monoclinic arsenic triselenide [#14], Rh substitutional on As (Rh_{As}), 4e site, 3-fold Se coordination, ⟨d⟩ = 2.42 Å by r²SCAN+rVV10 -> r_min(Rh–Se), charge state q = +1 2.34 angstrom, off-center displacement of Rh (charge state +1) 0.44 angstrom, r_min(Rh–Se), charge state q = 0 2.39 angstrom, off-center displacement of Rh (charge state 0) 0.49 angstrom, r_min(Rh–Se), charge state q = -1 2.47 angstrom, off-center displacement of Rh (charge state -1) 0.52 angstrom
cubic ordered Mg₀.₁₂₅Zn₀.₈₇₅Se [#216], Rh substitutional on Zn (Rh_{Zn}), ordered-alloy cell, site 4b, Se coordination number 4, mean interatomic distance to these Se atoms 2.47 Å by r2SCAN meta-GGA -> r_min(Rh–Se), charge state q = -1 2.54 angstrom, off-center displacement of Rh (charge state -1) 0.18 angstrom